Calculations on Al2PAs (R3m, no. 160) (biaxially strained by +4.5% in the (0001) plane) with HSE06@PBE yield a calculated band gap of 1.89 eV.

With LDA, we obtain for AuTeI (P21/c, no. 14) (biaxially strained by +3% in the (010) plane) (remark: doubtful: it includes the strain energy of another functional's geometry) an energy relative to the unstrained cell of 11.09 meV/atom.